Simulation summary

MgCd2ZnCo2O6 [Cm] was studied in PET-OMat-S (machine-learned potential), where its Hill shear modulus equals 28.68 GPa, its isotropic Young's modulus in the Voigt–Reuss–Hill (VRH) scheme equals 79.15 GPa, its max. Γ phonon freq. (computed cell) equals 542.0 cm^-1 and its mixing enthalpy with respect to Cm MgCd₂Zn₃O₆ and Cm MgCd₂Co₃O₆ equals -0.162 meV per atom.
ordered Na₀.₅Li₀.₅S [P3m1] was studied in PBE, where its electron effective mass equals 0.48 m₀.
Within LDA, Sn₄Ni₃(001) surface [C2/m] (d_slab = 5.0 Å) is found to have a D(E) averaged from about 0.2 eV below to about 0.2 eV above E_F of 0.687 states/eV per atom.
A neutral missing Al atom (VAl) (site 2 of 3) in alumina (Al₂O₃) [R-3] (40-atom simulation cell, Al-rich chemical potentials) was studied in PBE, where its E_form equals 12.2 eV.